crystal & space group & functional & result \\
\hline
RbLi2AsI6 & R-3 & r²SCAN+rVV10 & NN As–I separation 2.87 Å; NN Li–I separation 2.93 Å; NN Rb–I separation 3.62 Å \\
Ba$_3$Zn$_3$Ge$_2$ & Cmcm & DFT-r2SCAN & NN Zn–Ge separation 2.55 Å; NN Ba–Zn separation 3.34 Å; NN Ba–Ge separation 3.41 Å \\
FeSb$_4$O$_{12}$ & P1 & r²SCAN+U & NN Sb–O separation 1.91 Å; NN Fe–O separation 1.95 Å \\
La$_2$Ni$_8$Sb & Amm2 & DFT-r2SCAN & nearest-neighbour Ni–Ni distance 2.36 Å; NN Ni–Sb separation 2.42 Å; NN La–Ni separation 2.77 Å \\
ThAsTe & P4/nmm & r²SCAN+rVV10 & NN Th–As separation 3.03 Å; NN Th–Te separation 3.26 Å \\
Li$_3$(NH)(NH$_2$) & Pm & DFT-r2SCAN & NN N–H separation 1.02 Å; NN Li–N separation 1.93 Å \\
Zr$_3$S$_4$ & P$\bar{1}$ & DFT-r2SCAN & NN Zr–S separation 2.50 Å \\
HfAl$_2$Ge & I4/mmm & DFT-r2SCAN & nearest-neighbour Al–Al distance 2.73 Å; NN Hf–Ge separation 2.73 Å \\
YIr4B4 & P42/n & DFT-r2SCAN & nearest-neighbour B–B distance 1.84 Å; NN Ir–B separation 2.08 Å; NN Y–B separation 2.87 Å \\
TaAuZn$_2$ & P4/mmm & DFT-r2SCAN & NN Au–Zn separation 2.75 Å; NN Ta–Zn separation 2.82 Å \\
NiIr$_2$Pt & Pmm2 & DFT-r2SCAN & NN Ni–Ir separation 2.59 Å; NN Ir–Pt separation 2.63 Å \\
ScMnP & P$\bar{6}$2m & DFT-r2SCAN & NN Mn–P separation 2.45 Å; NN Sc–P separation 2.67 Å \\
Na$_3$Cr$_3$SiS$_8$ & R$\bar{3}$m & DFT-r2SCAN & NN Si–S separation 2.33 Å; NN Cr–S separation 2.41 Å; NN Na–S separation 2.83 Å \\
Cs$_2$PbZnBr$_6$ & Fm$\bar{3}$m & r²SCAN+rVV10 & NN Zn–Br separation 2.60 Å; NN Pb–Br separation 2.95 Å; NN Cs–Br separation 3.93 Å \\
Ni3Cu4Zn & C2/m & DFT-r2SCAN & nearest-neighbour Cu–Cu distance 2.48 Å; nearest-neighbour Ni–Ni distance 2.48 Å; NN Ni–Zn separation 2.48 Å \\
LaRuSiN & P4/nmm & DFT-r2SCAN & NN Si–N separation 1.77 Å; NN Ru–Si separation 2.35 Å; NN La–N separation 2.41 Å \\